Task: estimate the r2SCAN result for GaZrCo$_{2}$ Heusler alloy.
Answer: absorption of a small sphere in water (400 to 700 nm) 9.6 μm²/μm³ and absorption of a small sphere in water (700 to 1350 nm) 5.0 μm²/μm³

Q: What does r2SCAN give for Ru$_{2}$TaHf$_{3}$ (P4/mmm, No. 123)?
A: The absorption of a small sphere in water (400 to 700 nm) is 14 μm²/μm³ and the absorption of a small sphere in water (700 to 1350 nm) is 4.2 μm²/μm³.